With r2SCAN, we obtain for Ni$_2$BaF$_6$ (P-31m) a shear elastic modulus of 23 GPa and a Young's modulus of 63 GPa. Calculations on GaTi$_4$C$_2$ (Cmcm) with phonons alone in PBEsol, at 300 K yield an electron MFP at 300 K of 5.1 nm. With r2SCAN, we obtain for VSrSe$_3$ (P2$_1$) an inverse absorption coefficient α⁻¹ at 30.4 nm from time-dependent density functional theory of 56.4 nm, an inverse absorption coefficient α⁻¹ at 58.4 nm from time-dependent density functional theory of 19.6 nm, a R(30.4 nm) from TDDFT of 0.31 % and a R(58.4 nm) from TDDFT of 3.7 %. With HSE06, on the structure from r²SCAN+U, we obtain for cobalt chromate (CoCrO$_4$) (Cmcm) a high-frequency dielectric constant of 4.60.